H8Mg2RaRu (P4_2/mmc)
functional: r2SCAN
valence-band hole effective mass within the ab plane: 7.3 m_0
effective mass of holes in the c direction: 3.2 m_0

AgCuF3 (C2/m)
functional: r2SCAN
hole mass along the b-axis: 1.6 m_0
effective mass of holes in the c direction: 4.9 m_0